Simulation summary

With PBE, we obtain for InAgO (space group Cmme) a density of 6.380 g/cm³, a mean distance to the nearest neighbour of 2.165 Å, a lattice constant a of 6.422 Å, a lattice constant b of 8.469 Å, a lattice constant c of 4.569 Å and a mean distance from the Ag site to its 2 nearest neighbours of 2.088 Å.

With PBEsol, we obtain for ordered ZnSe₀.₅Te₀.₅ (space group P3m1) a density of 5.577 g/cm³, a mean distance to the nearest neighbour of 2.489 Å, a lattice constant a of 4.132 Å, a lattice constant c of 6.792 Å and a mean distance from the Zn site to its 4 nearest neighbours of 2.538 Å.

With PBE, we obtain for zirconium disilicide (ZrSi₂) (space group Fddd) a density of 4.899 g/cm³, a mean distance to the nearest neighbour of 2.662 Å, a lattice constant a of 5.115 Å, a lattice constant b of 8.697 Å, a lattice constant c of 8.985 Å and a mean distance from the Zr site to its 14 nearest neighbours of 2.995 Å. In the lab, ZrSi2 (C49, Cmcm) shows a density of 4.878 g/cm³ (X-ray).

Calculations on SbBN₂ (space group Cmm2) with rev-vdW-DF2 yield a density of 5.246 g/cm³, a mean distance to the nearest neighbour of 1.621 Å, a lattice constant a of 2.807 Å, a lattice constant c of 5.862 Å and a mean distance from the Sb site to its 3 nearest neighbours of 2.147 Å.